{"compound": "ordered Ge0.7Sn0.1Si0.2", "space_group": "No. 44", "method": "GFN1-xTB (tight binding)", "shear modulus (Hill average) [GPa]": 34.23, "Young's modulus (Hill average) [GPa]": 88.55, "highest zone-centre vibration of the computed cell [cm⁻¹]": 328.3, "energy of mixing from Ge7Si3 and Ge7Sn3 in the Cm structure [meV/atom]": 11.75, "Poisson's ratio (Hill average)": 0.294, "Vickers hardness (empirical estimate) [GPa]": 5.168}
{"compound": "InGaZnO4(11-20) surface", "space_group": "No. 160", "system": "6.6 Å slab", "method": "PBEsol", "mean distance to the nearest neighbour [Å]": 1.936, "distance between the film's outermost nuclei [Å]": 5.240, "shortest distance between two atoms [Å]": 1.851}
{"compound": "ReSTe", "space_group": "No. 119", "system": "tantalum-for-rhenium substitution (Ta_Re), substituted fraction x = 1/8", "method": "revPBE", "calculated gap between filled and empty levels [eV]": 0.000}
{"compound": "Fe(110) surface", "space_group": "No. 225", "system": "12.0 Å slab", "method": "MEAM (force field)", "surface energy [J/m2]": 2.35, "measured": "Fe (phase not stated): mean surface energy = 1.95 J/m² (crystal-vapour)"}